SiIn (I-4m2)
functional: GGA-PBEsol
density of states within about 0.2 eV of the Fermi level: 0.471 states/eV per atom
mean Fermi velocity: 10.45 10⁵ m/s

monoclinic IrRu₃Si₄ (Pm)
functional: r²SCAN
density of states within about 0.2 eV of the Fermi level: 0.462 states/eV per atom

monoclinic Mg₂CdV₂O₈ (P2₁/c)
functional: PBE+U
largest spin moment on one atom: 0.000 μB

monoclinic Ca₂Mg₄AsBi₃ (Cm), +1.2% uniaxial strain along [001]
functional: GGA-PBE
theoretical smallest direct gap: 0.400 eV

rhombohedral Al₄HfZrC₅ (R3m), -1.2% biaxial strain in the (0001) plane
functional: GGA-PBEsol
strain normal to the (0001) plane: 0.537 %

cubic BaSrHfZrO₆ (F4̄3m)
functional: HSE06
theoretical band gap: 5.0 eV

rhombohedral VNbCSi (R3m)
functional: optB88-vdW
energy of formation: -0.4 eV per atom

tetragonal Mn₂PdZn (P4/mmm)
functional: rVV10
volume: 15 Å³ per atom